Simulation summary

With r2SCAN meta-GGA, we obtain for ordered K₀.₅Na₂.₅As (Immm, orthorhombic) an atomic volume of 31 Å³/atom.

With DFT-LDA, we obtain for V5GaAl2 (I4/mmm) (remark: doubtful: it includes the strain energy of another functional's geometry) an E_f of -0.2 eV per atom.

With HSE06 hybrid DFT, we obtain for a (010)-oriented film of Sc6 Sn1 Zn5 (approximately 7 Å thick, {110} in cubic notation, with lutetium replacing the outermost scandium) an E_vac − E_F of 3.6 eV.

Calculations on a neutral zinc monovacancy (V_Zn) (next to 4 Se) in Cd1 Se2 Te2 Zn3 (Pmm2, orthorhombic) (32-site supercell, all Δμ = 0 relative to the elemental phases) with r2SCAN meta-GGA yield a defect formation enthalpy ΔH_f of 3.2 eV.

With vdW-DF3-opt2, we obtain for the (101) facet of Au1 In4 Pd1 (P4/mmm, tetragonal) (t_film = 14.9 Å) an electronic DOS in a window of about ±0.2 eV centered on the Fermi energy of 0.435 states/eV per atom.

With r2SCAN meta-GGA, we obtain for a neutral Zn interstitial in BaZn3Ga (I4mm) (25-atom cell, from the pure elements) a defect formation enthalpy ΔH_f of 0.9 eV.

With r2SCAN meta-GGA, we obtain for a neutral sulfur monovacancy (V_S) (site 2 of 2) in P1 S4 Sc5 (Immm, orthorhombic) (30-atom supercell) a mean outward NN displacement Δr around the defect of 0.034 Å and a maximum host-atom displacement of 0.063 Å.

With DFT (PBEsol), we obtain for Pb substituting for Si (site 1 of 3) in Ba2MgZn3Si4 (P-4m2) (5% Pb) (remark: doubtful) an electronic DOS in a window of about ±0.4 eV centered on the Fermi energy of 0.214 states/eV per atom.